compound; space group; system; method; remark; result
surface decomposition of CH2CH* to C2H2* + H* on the Si termination of tetragonal-phase MoSi2(112); -; -; harmonic transition-state theory on optB88-vdW//rev-vdW-DF2; "the same calculation in rev-vdW-DF2 missed its lab check on barriers; the surface itself rearranges"; "log10(k_f/s⁻¹) at 200 °C -2.9; log10(k_f/s⁻¹) at 300 °C -0.4; log10(k_f/s⁻¹) at 400 °C 1.5; log10 k_b (s⁻¹ per site, unit coverages) at 300 °C 0.1"
gas-phase reaction GaI2 → GaI + I; -; -; a collision-limit estimate on CCSD(T)//PBE0-D3(BJ); not checked against measurements; "log10 k_∞ (s⁻¹), upper bound, 200 °C 5.2; log10 k_∞ (s⁻¹), upper bound, 300 °C 6.9; log10 k_∞ (s⁻¹), upper bound, 400 °C 8.1"
gaseous RhF5; -; -; PBE0-D3(BJ)//ωB97X-D3(BJ); the singlet is spin-contaminated, so the true gap may be twice this; relative energy of the singlet (triplet taken as zero) 24.0 kJ/mol
hydroxyl-covered monoclinic HfO2(-111) with OH densities of 2.3 nm⁻² (terminal) and 2.3 nm⁻² (bridging); -; "C atom (bonded to 3 H and Al; C-Al 1.95 Å) of intact adsorbed AlMe2Cl, areal coverage of 0.76 per square nanometer"; r²SCAN on r²SCAN+rVV10 geometries; -; "ground-state q_Bader(C) -0.65 e; final-state Bader charge of C, including the core-hole charge -1.35 e; adsorbate's uptake of Bader electrons in response to core ionisation (overstates the charge transfer) 0.11"
[SnCl(H2O)3]+ (solvent: water); -; see-saw coordination, S = 0 state; ωB97M-V/SMD//B3LYP-D4 with no outer waters; -; "HOMO eigenvalue -9.867 eV; lowest virtual orbital energy ε_L (possibly a diffuse state) 0.505 eV; continuum solvation energy -350.1 kJ/mol; dipole moment about the center of mass 10.74 D"
clean Ru(0001) surface; -; "reaction Ru(tmm)(CO)3 → C7H5O3Ru* + H* (by C-H scission; Ru(tmm)(CO)3 = tricarbonyl(trimethylenemethane)ruthenium) at a full inhibitor layer of bis(dimethylamino)dimethylsilane (bound by SiMe2(NMe2)2 → SiC6H17N2* + ½ H2; 1.9 per nm²), surface cell area 1.57 nm²"; optB88-vdW//r²SCAN+rVV10; "not checked against measurements; an unconfirmed saddle; the inhibitors move aside, over an unknown barrier"; "apparent activation energy relative to the separated reactants 0.60 eV; E_TS − E_IS, with the adsorbed state as initial state (IS) 1.23 eV; ΔE_TS = E_TS(with inhibitor) − E_TS(without inhibitor), best site on each surface 3.33 eV"
reaction AlH3(N(CH3)3)* → AlH3* + N(CH3)3* on Ir(111) precovered with 11.6 Al per nm²; -; supercell area of 1.03 nm²; harmonic transition-state theory on rev-vdW-DF2; "this method missed its lab check on clean surfaces' barriers; the surface itself rearranges; an adsorbed state may be short-lived; the barrier may be too high, as the path starts above the reactants' lowest state; the saddle has no imaginary mode on a rigid slab; the search may have missed a lower arrangement of the layer; may be too fast, as any rise to the separated fragments isn't counted"; "log10(k_f/s⁻¹) at 200 °C 8.1; log10(k_f/s⁻¹) at 300 °C 8.9; log10(k_f/s⁻¹) at 400 °C 9.5"
Si(100)-(2×1) slab fully H-capped at the dimers, one H per dimer atom; -; etch step (*Si)2(*SiH)SiF + HCl(g) → (*Si)(*SiH)SiClF + *SiH (HCl breaking the Si-Si back bond), 1.18 nm² supercell; transition-state theory on RPBE//r²SCAN+rVV10; r2SCAN+rVV10 missed its lab check on barriers; "base-10 logarithm of the forward rate per unoccupied site in s⁻¹, from the gas at 1 Torr, 25 °C -24.8; base-10 logarithm of the forward rate per unoccupied site in s⁻¹, from the gas at 1 Torr, 250 °C -12.8; base-10 logarithm of the forward rate per unoccupied site in s⁻¹, from the gas at 1 Torr, 600 °C -6.3"
zincblende InP; -; Sc on the In site, charge q = 0, n_def = 1×10²⁰ cm⁻³; r²SCAN + T-matrix and Boltzmann transport; this method missed its lab check; "average rate of phonon scattering by defects at 0.5 THz 0.070 ns⁻¹; average rate of phonon scattering by defects at 1 THz 1.5 ns⁻¹; average rate of phonon scattering by defects at 1.5 THz 12 ns⁻¹; average rate of phonon scattering by defects at 2 THz 31 ns⁻¹; average rate of phonon scattering by defects at 3 THz 77 ns⁻¹"
adsorbed H atom on the Si-terminated Mo3Si(110) surface precovered with 7.4 Br atoms/nm²; -; supercell area of 1.35 nm²; rev-vdW-DF2; this method missed its lab check on clean surfaces; "formation energy with H2(g) as the reference state -0.15 eV; adsorption energy relative to that on the clean surface (positive = destabilized) -0.06 eV"
InGaZnO4; P2/m; Hf on the Ga site, Ga and Zn ordered in rows, charge +1, atom: Ga with 5 O at 1.87 to 2.41 Å, 3.2 Å from the defect; r²SCAN; -; "Ga Bader charge q (ground state) 1.92 e; Δq_Bader(Ga) relative to the pristine bulk -0.01 e"
β-Si3N4; -; complex formed by B on the Si site and a H interstitial, total magnetic moment 0 μB for q = 0 and 1 μB for q = -1, metastable configuration at q = 0; HISS + one-dimensional multiphonon theory with HSE06 coupling; "a lower electronic state was found; one charge is never the lowest (negative U); the carrier changes its orbital on the way; one vibration describes it poorly; from an extrapolated curve; such values missed their lab check badly, and real capture can be far faster"; electron capture cross section by direct multiphonon emission at 300 K for the defect in charge state 0 1.4e-19 cm²
dissociation of gaseous GeHF2⁺ into GeF2 and H⁺; -; -; ωB97M-V//ωB97X-D3(BJ); not checked against measurements; fragmentation energy at 0 K 5.42 eV
zincblende ZnSe; F-43m; C on the Zn site; r²SCAN with HSE06 band edges; -; "ZPL position for electron capture by a center of charge +1 1.23 eV; relaxation energy for electron capture in charge state +1 0.83 eV; average phonon energy for electron capture in charge state +1 30 meV; S (Huang–Rhys, lower bound) for e⁻ capture at q = +1 28.1; classical electron capture barrier for charge state +1 0.05 eV"
C2 adsorbed on the Mo(321) surface; -; -; rev-vdW-DF2; -; "smallest bond length between C of the adsorbate and Mo of the surface 2.07 Å; intra-adsorbate C–C bond length 1.38 Å"
the gas-phase dissociation CoBr(CO) → Co(CO) + Br; -; -; B2GP-PLYP-D3(BJ)//ωB97X-D3(BJ); not checked against measurements; bond strength (BDE, 0 K) 4.35 eV
HfO2 (polar orthorhombic Pca2₁) doped with Sr on 3.12% of the cation sublattice and charge-balanced by vacancies on 1.56% of O sites; -; (001) thin film under +2% biaxial strain, one quasirandom Hf31SrO63 supercell; r²SCAN+rVV10; -; "Sr effective coordination number 6.3; average bond length l_av of Sr 2.457 Å; Hf effective coordination number 6.5; average bond length l_av of Hf 2.139 Å; O effective coordination number 3.3; average bond length l_av of O 2.141 Å"
Ge(100)-(2×1)-H phase with all dimers doubly occupied as H–Ge–Ge–H; -; band of the Ge-H stretch of GeH bonded to three Ge (4 modes per cell) at the reacting site before the step Ge-H* + Hf(NMe2)4 → Ge-Hf(NMe2)3* + HNMe2, 1.3 nm² surface cell; r²SCAN+rVV10; -; "intensity-weighted mean harmonic frequency 2059 cm-1; anharmonicity-corrected wavenumber (Morse model) 1977 cm-1; ω_harm (D in place of H) 1466 cm-1"
the reaction SiI2N(C(CH3)(NCH(CH3)2))(CH(CH3)2)* → iPr-amd* + SiI2* on Si-terminated CoSi2(111); -; iPr-amd: N,N'-diisopropylacetamidinate; harmonic transition-state theory on r²SCAN+rVV10//rev-vdW-DF2; the same calculation in rev-vdW-DF2 missed its lab check on barriers; "log10(k_f/s⁻¹) at 200 °C 4.7; log10(k_f/s⁻¹) at 300 °C 6.1; log10(k_f/s⁻¹) at 400 °C 7.1; log10 k_b (s⁻¹ per site, unit coverages) at 300 °C 1.9"
gas-phase proton-transfer reaction SiH2I2 + N2H4 → SiH2INHNH2 + HI; -; -; ωB97X-D3(BJ); -; "entropy of reaction at 298 K and 1 bar -7.9 J/(mol K); change in zero-point energy on reaction -12.7 kJ/mol"
AlN; P6_3mc; wurtzite, (11-22)[11-2-3] shear, all other stress components relaxed; PBEsol; -; "shear component of the Cauchy stress at an imposed shear strain of 1.4% 1.75 GPa; shear component of the Cauchy stress at an imposed shear strain of 3.5% 4.26 GPa; shear component of the Cauchy stress at an imposed shear strain of 7% 8.01 GPa; shear component of the Cauchy stress at an imposed shear strain of 10.5% 10.8 GPa; shear component of the Cauchy stress at an imposed shear strain of 12.2% 11.5 GPa; shear component of the Cauchy stress at an imposed shear strain of 14% 11.7 GPa"
a Si dangling bond (backed by two Si and one O) with Sb in place of the Si near the interface of HfO2 on Si(001); -; 0.5 Å into the Si from interface 1, the upper (001) face of Si against HfO2; r²SCAN; "one site in one model; shallow levels aren't counted"; equilibrium charge state for any Fermi level position in the Si gap 0.00 e
gaseous Ti(NH2)2(NMe2)2; -; name: diamidobis(dimethylamido)titanium; ωB97M-V//ωB97X-D3(BJ); not checked against measurements; "vertical ionization potential 7.81 eV; IP_ad 6.99 eV; adiabatic electron affinity E_ea 0.43 eV; vertical detachment energy of the anion 0.99 eV"
hydrogenated a-SiC containing 42 atom % H (Si40C44H60 supercell); -; one Xe atom, in one cell's bottleneck window, ringed by 10 silicon and 10 carbon atoms, centered 1.31 Å from the nearest atom of the unperturbed matrix, closest approach 2.27 Å between xenon and hydrogen; r²SCAN+rVV10; "not checked against measurements; the glass is a bond-switching model"; "bottleneck energy of the easiest permeation path through the glass, relative to the permeant in vacuum 3.67 eV; diffusion energy barrier ΔE_diff (top of the easiest pathway through the glass, with the lowest-energy site as zero) 4.07 eV; change in the permeation barrier due to zero-point motion 0.02 eV"
θ-Al2O3; C2/m; complex formed by F on the O site and a vacant O site, most stable configuration of each charge state; DD-r²SCAN; "its two charges lie on unlike sites or axes; not checked against measurements"; "charge-state transition level (0/-) referenced to the VBM 7.38 eV; pressure derivative of the (0/-1) level position above the valence-band maximum 11 meV/GPa; pressure derivative of the (0/-1) level depth below the conduction-band minimum 34 meV/GPa"
substitutional N on the O site in amorphous Ga-Zn-O (Ga:Zn = 2:1); -; Ga–O bond distances of 1.84, 1.86 and 1.87 Å at this oxygen site before the defect is introduced; r²SCAN; "a learned potential made the glass; not checked against measurements, and a related check on crystals missed; one site in one model"; charge-state transition level (+/-) referenced to the VBM 0.75 eV
a-In–Ga–Zn–O with cation ratio In:Ga:Zn = 5:1:6; -; defect-free; r²SCAN with semicore states; "such values missed their lab check; a learned potential made the glass"; "mean size of the quadrupole coupling C_Q of ⁶⁷Zn (highest of 4 quenched samples) 21.5 MHz; scatter (1σ) of the mean size of the quadrupole coupling C_Q of ⁶⁷Zn (over 4 quenched samples) 0.3 MHz; mean size of the quadrupole coupling C_Q of ⁷¹Ga (mean over 4 quenched samples) 19.2 MHz; mean size of the quadrupole coupling C_Q of ⁷¹Ga (lowest of 4 quenched samples) 17.3 MHz; mean size of the quadrupole coupling C_Q of ⁷¹Ga (highest of 4 quenched samples) 20.1 MHz; scatter (1σ) of the mean size of the quadrupole coupling C_Q of ⁷¹Ga (over 4 quenched samples) 1.3 MHz"
Si-doped polar orthorhombic HfO2 (Pca2₁) with Si on 6.25% of cation sites; -; (111) thin film under +1% biaxial strain, one quasirandom Hf30Si2O64 supercell; PBEsol; not checked against measurements; "a 5.298 Å; lattice constant b 4.996 Å; cell length c 5.019 Å"
the aqueous oxidation of the Si-H bond of SiH(GeH3)F-H (a cluster model of SiGe) by HO2⁻; -; 3 further explicit waters, etchant at 1 mol/L, multistep oxidation; ωB97M-V/SMD//B3LYP-D4; "this method missed its lab check; probably too high, as this functional overestimates saddles with a long O-O bond"; relative Gibbs energy of TS2 at 25 °C (forming H-O, breaking Si-H and O-O, transferring H, separated reactants = 0) 38.0 kJ/mol
m-HfO2(001)/a-SiO2 heterostructure; -; "O atom (bonded to 4 Hf at 2.13 to 2.26 Å; 3.3 Å from the defect's centre; 5.1 Å into the monoclinic HfO2 from the interface) at interstitial H (charge +1; 4.8 Å into the monoclinic HfO2 from the interface) in a stack"; r²SCAN ΔSCF on HSE06 geometries; "atoms' shifts narrowly missed their lab check; one small model of the interface"; E_B(O 1s, with defect) − E_B(O 1s, same atom without defect) 0.18 eV
periclase (MgO); -; P on the O site, defects of charge -1, ignoring scattering from mobile carriers; PBEsol (partly with r²SCAN force constants) + T-matrix and Boltzmann transport; "the same calculation in r2SCAN missed its lab check on dopants that give free carriers; the defect's scattering is probably a little low"; "lattice thermal conductivity κ_L (300 K, 1e17 defects/cm³) 54.2 W/m-K; phonon thermal conductivity at 300 K and a defect density of 1 × 10¹⁸ cm⁻³ 53.9 W/m-K; lattice thermal conductivity at 300 K for a defect concentration of 1 × 10¹⁹ cm⁻³ 51.1 W/m-K; κ_ph (T = 300 K, N_def = 1 × 10²⁰ cm⁻³) 38.0 W/m-K; 300 K lattice thermal conductivity at a defect density of 1E21 cm-3 19.5 W/m-K"
free pair of neutral cobalt and germanium atoms; -; pair energy minus the sum of the isolated-atom energies, lowest state found; scalar-relativistic LDA; not checked against measurements; "V(r = 0.6 Å) 736.4 eV; V(r = 0.7 Å) 434.0 eV; V(r = 0.8 Å) 258.8 eV; V(r = 0.9 Å) 154.7 eV; V(r = 1 Å) 92.33 eV; V(r = 1.1 Å) 54.18 eV"